{"compound": "non-crystalline Si3N4 with areal densities of 4.3 fluorine atoms/nm² and 4.3 NH groups/nm²", "system": "etch step H(g) → H (on the site's neighbour N), with the surface's Si-N parted (the first reaction of H• near the Si-N back bond of (*N)2SiF2; once the site has reacted with 1 HF), near the site: one N that starts bonded to Si at 1.72, Si at 1.74 and Si at 1.77 Å, 1.16 nm² cell", "method": "r2SCAN+rVV10", "remark": "its edge-sharing tetrahedra may be unusually reactive; one patch of a glass that a learned potential made; one site of one small amorphous model; the surface is metastable, as it has a lower form", "d(N–H) of the new bond in the product [Å]": 1.01}
{"compound": "surface reaction TaBr(a) → Ta(a) + Br(a) over Al-terminated Al3Ta(110) precovered by Al at 6.5 per nm²", "system": "simulation cell of 1.4 nm² in the surface plane", "method": "rev-vdW-DF2", "remark": "this method puts whole depositions too far uphill; an adsorbed state may be short-lived", "reaction energy relative to isolated adsorbed species, without coadsorbate interactions [eV]": 0.74}
{"compound": "tetragonal NbAl3", "space_group": "I4/mmm, #139", "system": "D0₂₂, strain along the (001) normal only, in-plane cell frozen", "method": "r²SCAN", "length of the most stretched Nb–Al bond at 0% tensile strain [Å]": 2.875, "length of the most stretched Nb–Al bond at 1.2% tensile strain [Å]": 2.894, "length of the most stretched Nb–Al bond at 3% tensile strain [Å]": 2.923, "length of the most stretched Nb–Al bond at 6% tensile strain [Å]": 2.972, "length of the most stretched Nb–Al bond at 9% tensile strain [Å]": 3.021, "length of the most stretched Nb–Al bond at 12% tensile strain [Å]": 3.071}
{"compound": "aminated monoclinic HfO2(001), with 3.8 bridging NH2 and 3.8 bridging OH per nm²", "system": "band of the antisymmetric N-H stretch of weakly hydrogen-bonded NH2 bonded to two Hf (one mode per cell) at the reacting site after the step N-H* + MoO2Cl2 → N-MoO2Cl* + HCl, 1.1 nm² cell", "method": "r2SCAN+rVV10", "remark": "the product may have lower forms", "avg. bond length (stretching bonds) [Å]": 1.016, "Cartesian interatomic force constant along the bond [eV/Å²]": 40.1, "H···Cl hydrogen-bond length [Å]": 2.44}
{"compound": "the gas-phase dissociative electron attachment e⁻ + MoCl(NCMe)2 → MoCl(NCMe)⁻ (rearranged) + MeCN", "system": "NCMe: acetonitrile", "method": "ωB97M-V//ωB97X-D3(BJ)", "remark": "not checked against measurements", "thermochemical onset at 0 K [eV]": 0.23}
{"compound": "GaN", "system": "substitutional In on the Ga site paired with a Be interstitial defect (In_Ga–Be_i), charge +2, Cs symmetry, local vibrational mode: the 3rd highest of 5, in a phonon gap", "method": "HSE06 at r2SCAN's lattice", "remark": "its lab check passed, but had no case like this", "harmonic wavenumber [cm^-1]": 487}
{"compound": "rhombohedral LaAlO3", "space_group": "R-3c, #167", "system": "substitutional F on the O site paired with substitutional Sr on the La site (F_O–Sr_La), most stable geometry for each charge state", "method": "DD-r2SCAN", "remark": "rough, as the host's stress is far from linear; depends on the cell's size; not checked against measurements", "pressure coefficient of ε(+1/0) − E_V [meV/GPa]": -6, "d[E_C − ε(+1/0)]/dP [meV/GPa]": -3}
{"compound": "gaseous WCl5(NMe3)⁻", "system": "triplet, anion of: pentachloro(trimethylamine)tungsten", "method": "PBE0-D3(BJ)//ωB97X-D3(BJ)", "remark": "the singlet is spin-contaminated, so the true gap is probably about twice this", "ΔE_elec(singlet − triplet) [eV]": 0.35}
{"compound": "amorphous In-Ga-Zn oxide (In:Ga:Zn = 5:1:6)", "system": "In atom (bonded to 6 O; 3.80 Å from the defect) at an O vacancy with one H 2.4 Å away (charge -1; as H on metal; the missing O was bonded to 1 In and 2 Zn; the metals nearest to the vacant site are Zn at 1.5 Å, Zn at 1.6 Å, In at 2.4 Å, Zn at 2.8 Å and Zn at 2.9 Å)", "method": "r²SCAN", "remark": "not checked against measurements; a learned potential made the glass; it may ionize in a larger cell; metals trap two of the electrons, and in HSE06 such forms are almost never as stable as charge +1; without the cell's charged background, about 0.2 eV higher per unit of positive charge; with the core hole its sign may differ", "In 1s binding energy shift without final-state effects, relative to the In average in the defect-free film [eV]": -0.35, "ΔE_B(In 1s, initial state) with respect to the same site in the defect-free cell [eV]": 0.04}
{"compound": "pristine Pd(111)", "system": "C atom (bonded to H, 2 C and Ru, and to Pd of the surface) of intact adsorbed Ru(EtCp)2, adsorbed at an areal density of 0.95/nm²", "method": "PBEsol ΔSCF on r2SCAN+rVV10 geometries", "remark": "not checked against measurements; partly dissociated, with a bond stretched by over 18%", "E_B(C 1s) + Φ(adsorbate-free surface) − E_B(C 1s of C bonded to H, 2 C and Ru in gaseous Ru(EtCp)2, heavy neighbors at 1.43, 1.43 and 2.18 Å) [eV]": -0.08}
{"compound": "amorphous In-Ga-O with In:Ga = 2:1", "system": "O atom (bonded to 3 In at 2.00 to 2.19 Å), quenched sample no. 8, free of defects", "method": "r2SCAN with semicore states", "remark": "such values missed their lab check; a learned potential made the glass", "¹⁷O NMR quadrupolar coupling parameter C_Q [MHz]": 4.64}
{"compound": "pristine Rh(111)", "system": "ordered monolayer of the carboxylic acid C7H5F9O2 (R-COOH → RCOO* + ½ H2, R = 1H,1H,2H,2H-perfluorohexyl)", "method": "BEEF-vdW on rev-vdW-DF2 geometries", "remark": "this kind of calculation missed its lab check", "packing density with the lowest energy per molecule among 2.3, 2.68 and 3.22 [molecules/nm²]": 2.68}
{"compound": "HfZrO4", "space_group": "Pc, #7", "system": "substitutional Mg on the Hf site paired with substitutional Ta on the Hf site (Mg_Hf–Ta_Hf), polar orthorhombic phase, Hf and Zr in alternate (001) planes, charge 0, spin 1/2, about C1 symmetry, nucleus: Ta with 7 O at 1.87 to 2.26 Å, part of the defect, 3.76 Å from the atom with the most spin", "method": "DD-PBE0 on HSE06 geometries", "Voronoi atomic spin population ρ [electrons]": 0.000}
{"compound": "gas-phase ligand exchange between VOCl3 and SiH(CH3)3 to form VH(O)Cl2 and SiCl(CH3)3", "method": "transition-state theory with Eckart tunneling on PW6B95-D3(BJ)//ωB97X-D3(BJ)", "remark": "not checked against measurements", "decadic logarithm of the reaction rate constant in cm³ per molecule per second at 100 °C in the high-pressure limit": -24.7, "decadic logarithm of the reaction rate constant in cm³ per molecule per second at 200 °C in the high-pressure limit": -22.7, "decadic logarithm of the reaction rate constant in cm³ per molecule per second at 300 °C in the high-pressure limit": -21.3, "decadic logarithm of the reaction rate constant in cm³ per molecule per second at 400 °C in the high-pressure limit": -20.3}
{"compound": "unsupported (0001) nanosheet of 7 cation layers taken from the wurtzite polymorph of AlN (P6_3mc)", "system": "2×2 cell, 3 pairs of OH⁻ (+ face) and H⁺ (− face), 1 Al → Ga per 33 Å² cell, dopants in the outermost cation plane at the + face", "method": "LDA on r2SCAN+rVV10 geometries", "remark": "the same calculation in r2SCAN+rVV10 missed its lab check", "ΔE_seg(Ga) relative to the middle of the film, < 0 if favorable [eV per Ga]": 0.056}
{"compound": "amorphous Ga-Zn oxide (Ga:Zn = 1:1)", "system": "Zn atom (bonded to 3 O at 1.86 to 2.09 Å), defect-free, quenched sample 6", "method": "LAK on r2SCAN geometries", "remark": "such values missed their lab check; a learned potential made the glass", "C_Q(⁶⁷Zn) [MHz]": 47.2}
{"compound": "intermediate in the gas-phase ligand metathesis WH(O)2Cl + BH3 → WH2(O)2 + BH2Cl", "system": "singlet, whose only reacting bonds are the old W-Cl and the new W-H, off the path", "method": "PW6B95-D3(BJ)//ωB97X-D3(BJ)", "remark": "not checked against measurements", "enthalpy at 298 K with respect to the infinitely separated reactants [kJ mol⁻¹]": -143.4}
{"compound": "bare p(2×2)-reconstructed Si(100) with tilted dimers", "system": "reaction SiH2(NHtBu)2 → SiH2(NHtBu)* + NHtBu* (dissociative adsorption), periodic cell with a 1.18 nm² cross section", "method": "r2SCAN+rVV10", "remark": "this method missed its lab check on barriers; crowded by its periodic images", "activation energy E_a measured from the adsorbed state [eV]": 0.48, "transition-state energy relative to the separated reactants [eV]": -1.50, "activation energy of the backward reaction [eV]": 1.08, "largest energy rise from any state to any later state along the reaction coordinate [eV]": 0.48}
{"compound": "tetragonal Os2Al3", "space_group": "I4/mmm, #139", "system": "substrate-free layer, 0.22 nm thick, parallel to the (110) plane, 1 monolayer", "method": "r²SCAN", "remark": "not checked against measurements; magnetic here, unlike the bulk, perhaps spuriously", "per-atom excess energy E_exc vs. bulk (0 K) [eV atom⁻¹]": 1.811, "effective surface energy γ_eff at 0 K (excess energy per nominal area) [J/m²]": 2.33}
{"compound": "InP (110) surface, otherwise clean", "system": "reaction AsH3(g) + CH3* → AsH2* + CH4(g) (exchange with a surface group; the molecule's H atom bonds to the surface group's C atom, and the rest of the molecule stays on the surface) at a surface In atom, next to an H-covered P atom, in-plane cell area 1.47 nm²", "method": "transition-state theory on RPBE//r2SCAN+rVV10", "remark": "not checked against measurements", "decadic logarithm of the rate per available site in 1/s, from the gas phase over the barrier, at 1 Torr and 400 °C": -5.2, "decadic logarithm of the rate per available site in 1/s, from the gas phase over the barrier, at 1 Torr and 550 °C": -3.9, "decadic logarithm of the rate per available site in 1/s, from the gas phase over the barrier, at 1 Torr and 700 °C": -3.0}
{"compound": "amorphous Ga-Zn-O with Ga:Zn = 5:1", "system": "Zn atom (bonded to 5 O; 3.92 Å from the defect) at an O vacancy holding two H (charge 0; as two H on metals; the missing O was bonded to 3 Ga; nearest metals Ga at 1.9 Å, Ga at 2.1 Å, Ga at 2.6 Å, Ga at 3.0 Å and Ga at 3.4 Å)", "method": "r²SCAN", "remark": "such values missed their lab check; a learned potential made the glass", "C_Q(⁶⁷Zn) [MHz]": -10.9, "EFG asymmetry parameter η": 0.25}
{"compound": "amorphous In-Zn-O with In:Zn = 1:5", "system": "O atom (bonded to 2 In and 2 Zn; 3.27 Å from the defect) at an O vacancy holding one H (charge -1; as H on metal; the missing O was bonded to 4 Zn; nearest metals Zn at 1.7 Å, Zn at 1.8 Å, Zn at 1.9 Å, Zn at 2.1 Å and Zn at 3.2 Å)", "method": "r²SCAN", "remark": "such values missed their lab check; a learned potential made the glass; it may ionize in a larger cell; metals trap two of the electrons, and in HSE06 such forms are almost never as stable as charge +1; the sign means little, as η is near 1", "¹⁷O NMR quadrupolar coupling parameter C_Q [MHz]": 2.44, "EFG asymmetry parameter η": 1}
{"compound": "amorphous In-Zn oxide (In:Zn = 2:1)", "system": "O atom (bonded to 3 In; to 3 In and 1 Zn without the defect; 2.75 Å from the defect) at an O vacancy (charge 0; the missing O was bonded to 3 In; nearest metals In at 1.7 Å, In at 2.3 Å, In at 2.5 Å, In at 3.0 Å and In at 3.2 Å)", "method": "LAK on r2SCAN geometries", "remark": "such values missed their lab check; a learned potential made the glass; the structure isn't a minimum in HSE06", "¹⁷O NMR quadrupolar coupling parameter C_Q [MHz]": 3.92}
{"compound": "oxidative addition reaction CoCl2 + SiH2Cl2 → Co(SiH2Cl)Cl3 in the gas phase", "method": "PBE0-D3(BJ)//ωB97X-D3(BJ)", "remark": "the same calculation in ωB97M-V missed its lab check on activation energies", "activation enthalpy at 298 K (from separated reactants, sextet path) [kJ/mol]": 350.8}